Simulation summary

Formula; Space group; System; Theory; Lattice thermal conductivity [W/(m K)]; Isotopically pure lattice thermal conductivity [W/(m K)]; Lattice thermal conductivity in 100 nm grains [W/(m K)]; Lattice thermal diffusivity [mm²/s]; Isochoric heat capacity [MJ/(m³ K)]; Heat capacity weighted anharmonic linewidth percent of frequency
tetragonal CaMg₃₀VO₃₂; P4/mmm, tetragonal; 600 K; r²SCAN+U; 15; 15; 9.0; 3.6; 4.04; 2.2